Calculated properties

Crystal; Space group; System; Functional; Result; experiment
alpha-tungsten monoboride; I4₁/amd, no. 141; +0.8% (001) biaxial strain; r2SCAN; out-of-plane strain normal to (001) -0.612 %; -
In₂Hf₂O₇; C2/m, no. 12; -; PBE; "density ρ 6.792 g/cm³; mean nearest-neighbour distance 2.001 Å; cell length a 6.798 Å; lattice parameter b 9.232 Å; lattice constant c 5.530 Å; lattice angle β of the conventional cell 100.2 deg"; -
Li₂NbBiO₆; R3, no. 146; -; PBE; "C13 13.76 GPa; C33 93.57 GPa; C44 9.50 GPa; Voigt-Reuss-Hill Poisson ratio ν_VRH 0.358; isotropic aggregate VP 4.014 km s⁻¹; polycrystalline transverse sound velocity 1.889 km s⁻¹"; -
Ge₃C; C2/m, no. 12; -; LDA; DOS within ~0.2 eV of EF 0.056 states/eV per atom; -
PbCdSeTe; P3m1, no. 156; -; LDA; conduction-band effective mass 0.32 m0; -
ScGa₂Al₂N₅; R3m, no. 160; at a pressure of 2.5 GPa; SCAN; volume per atom 11.4 Å³/atom; -
CdFeSe₂; Cm, no. 8; [001]–[010] shear strain: +4.5%; PBEsol; magnetization M 0.00 μB/atom; -
VSnS4; P3m1; -; PET-OMat-S+D3(BJ) (machine-learned potential); "modulus of rigidity (Hill average) 19.57 GPa; VRH Young's modulus 49.78 GPa; C11 115.8 GPa; C12 31.16 GPa; C13 11.79 GPa; C33 38.60 GPa"; -
hexagonal boron nitride; -; +0.5% (0001) biaxial strain; r²SCAN+rVV10; "cell length a 2.514 Å; lattice constant c 6.538 Å; density ρ 2.303 g/cm³; mean nearest-neighbour distance 1.451 Å; d_min(B–first shell) 1.451 Å; distance from boron to the furthest atom in its first coordination sphere 1.451 Å"; "unstrained BN (hexagonal, P63/mmc): density = 2.28 g/cm³; unstrained BN (hexagonal, graphite type, P63/mmc): a = 2.51, c = 6.69 Å (298 K)"
In₂AlAs₃; Pm, no. 6; uniaxially strained by +2.4% along [100], zero transverse strain; r2SCAN; "mean nearest-neighbour distance 2.551 Å; d_min(In–first shell) 2.620 Å; distance from indium to the furthest atom in its first coordination sphere 2.690 Å"; -
SnS₂ (tin disulfide); P6₃/mmc, no. 194; -; r²SCAN+rVV10; ΔE relative to P63mc 313.6 meV/atom; -
ordered Zr₀.₇₅Hf₀.₂₅O₂; P4̄3m, no. 215; -; PBEsol+U; theoretical bandgap 4.11 eV; -
TiPBr; P-6m2; +0.75% biaxial strain in the (0001) plane; rVV10; "cell length a 3.712 Å; lattice constant c 11.95 Å; density ρ 3.698 g/cm³; mean nearest-neighbour distance 2.536 Å; d_min(Br–first shell) 2.708 Å; distance from bromine to the furthest atom in its first coordination sphere 2.708 Å"; -
TaWNi6; P-6m2; -1.6% biaxial strain in the (0001) plane; r2SCAN; out-of-plane strain normal to (0001) 1.128 %; -
SrBiNO₂; I4/mcm, no. 140; at a pressure of 2.5 GPa; PBEsol; ΔV/V0 -2.205 %; -
GaAlNAs; P3m1, no. 156; (0001) biaxial strain, ε∥ = -3%, ε⊥ = 0; revPBE+D3; DOS within ~0.2 eV of EF 0.143 states/eV per atom; -